BuPO3H2 adsorbed on dried amorphous SiO2, with strained, exposed Si and 1.4 free OH per nm², coverage 0.69 per nm², reacted: split into C4H10PO3 (on Si) and H (on O), 1 O-H bond opened / rev-vdW-DF2//r2SCAN+rVV10 (remark: the same calculation in r2SCAN+rVV10 missed its lab check; one small patch, and a learned potential made the glass; the surface is metastable, as it has a lower form; other products may be lower) / reactive adsorption energy relative to the gas-phase molecule (negative = exothermic) -3.12 eV
gaseous CH2=CF, name: 1-fluorovinyl radical / binary-encounter-Bethe (BEB) theory on Hartree-Fock orbitals with an ωB97M-V threshold (remark: not checked against measurements; its ionization threshold is unsure) / total electron-impact ionization cross section at 100 eV 4.95 Å² / total electron-impact ionization cross section at 200 eV 4.20 Å² / total electron-impact ionization cross section at 500 eV 2.60 Å² / total electron-impact ionization cross section at 1000 eV 1.61 Å²